Simulation summary

ABW-type LiZnPO₄·H₂O by DFT-r2SCAN -> electron density of states mass 0.54 m_e, effective density of conduction states at 300 K 9.8e+18 per cm³, distance to the next conduction band 1.16 eV, hole mass 10 m_e, hole density of states mass 12 m_e, effective density of valence states at 300 K 1e+21 per cm³
RbLiPbCl6 [P312] by r²SCAN+rVV10 -> calculated least direct gap with spin-orbit coupling 2.11 eV
PbGe4O9 [C2] by DFT-r2SCAN -> mean electron mass 2.20 m_e
Sc2MgZn2 [P4/mbm] by DFT-r2SCAN -> quadrupole coupling size (Mg) 5.22 MHz, highest NQR line (Mg) 1.57 MHz, field gradient Vzz (Zn) -2.19 ×10²¹ V/m², field gradient's asymmetry (Zn) 0.10, quadrupole coupling size (Zn) 6.45 MHz, highest NQR line (Zn) 1.93 MHz
InGaHfCl₆ [P312] by r²SCAN+SOC -> r2SCAN gap with the coupling 2.87 eV
C₁₃H₉CoNO₅ [Imma] by r²SCAN+rVV10 -> distance to the next valence band of its spin 0.20 eV
Sr₂Pd₄P₃ [I4̄m2] by DFT-r2SCAN -> field gradient Vzz (Sr) 2.54 ×10²¹ V/m², field gradient's asymmetry (Sr) 0.30, quadrupole coupling size (Sr) 18.8 MHz, highest NQR line (Sr) 3.10 MHz
Ce₂PaO₆ [Immm] by DFT-HSE06 -> calculated band gap 0.0 eV
ZrAuSb₂ [Amm2] by DFT-r2SCAN (remark: elastically unstable) -> density 9.58 g/cm³
Bi₂ZnO₄ [P4₂/mbc] by r²SCAN shifted to the HSE06 gap -> onset of direct absorption at 1 per μm 3.62 eV, calculated onset above band gap 0.04 eV, onset of direct absorption at 10 per μm 4.22 eV, direct absorption at 589 nm 0.00 per μm, efficiency of an ideal solar cell 0.5 μm thick by direct absorption 0.7 %
MgIn₂Po₄ [I4̄2m] by r²SCAN+rVV10 shifted to the HSE06 gap -> calculated onset above band gap 0.07 eV, onset of direct absorption at 10 per μm 1.83 eV, direct absorption at 589 nm 23 per μm, efficiency of an ideal solar cell 0.5 μm thick by direct absorption 13.9 %
In₄CrCl₇ [C2/m] by r²SCAN+U+rVV10 -> site moments (Cr) 3.18 μB
AgSc(SeO₄)₂ [C2/m] by DFT-r2SCAN -> bulk modulus 38 GPa
cubic cesium cadmium tribromide by r²SCAN+rVV10 -> shear modulus 15.6 GPa, Young's modulus 40.2 GPa, Poisson ratio 0.29, density 4.86 g/cm³, hydrostatic bulk modulus 32.0 GPa, universal anisotropy index 0.22; vs measured: CsCdBr3 (P63/mmc): shear modulus 4.5 GPa (G44 = G55, approximate); CsCdBr3 (hexagonal, P63/mmc): density 4.77 g/cm³
FeRh2Al8 [Immm] by DFT-r2SCAN -> nearest neighbours (Fe–Al) 2.49 Å, nearest neighbours (Rh–Al) 2.55 Å
Sr2Pd4Sn3Sb [P-4m2] by DFT-r2SCAN -> volume 23 Å³/atom
CsKCoBr₄ [P2₁/m] by r²SCAN+U+rVV10 shifted to the HSE06 gap -> refractive index at 589 nm (nearly perpendicular to the bc plane) 1.75, refractive index at 589 nm (nearly perpendicular to the ac plane) 1.76, refractive index at 589 nm (at 10° from c) 1.77
Na₃PdAs₃ [C2/m] by DFT-r2SCAN -> resistivity times mean free path along worst axis 47.2 ×10⁻¹⁶ Ω m²
ScAu2Sn [Fm-3m] by DFT-r2SCAN -> calculated band gap with spin-orbit coupling 0.00 eV
ZrZn₄ [Fm3̄m] by DFT-r2SCAN -> electrons per atom (filled shells, Zr 4d) 3.9, band centre from the Fermi level (filled shells, Zr 4d) -1.88 eV, electrons per atom (filled shells, Zn 3d) 10, band centre from the Fermi level (filled shells, Zn 3d) -7.61 eV
In6SnBi [P4/mmm] by DFT-r2SCAN (remark: elastically unstable) -> elastic constant (C11) 42.1 GPa, elastic constant (C12) 47.1 GPa, elastic constant (C13) 39.8 GPa, elastic constant (C33) 46.5 GPa, elastic constant (C44) 9.0 GPa, elastic constant (C66) 1.8 GPa
Ni3Cu [I4/mmm] by DFT-r2SCAN -> reflectance (450 nm) 64 %, reflectance (550 nm) 67 %, reflectance (633 nm) 70 %, reflectance (650 nm) 71 %
ScZrNiSi₂ [C2/m] by DFT-r2SCAN -> bulk modulus 145 GPa
NbI2Br2 [Immm] by r²SCAN+rVV10 -> electron density of states mass 2.5 m_e, effective density of conduction states at 300 K 1e+20 per cm³, distance to the next conduction band 0.25 eV, hole mass 7.4 m_e, hole density of states mass 16 m_e, effective density of valence states at 300 K 1.5e+21 per cm³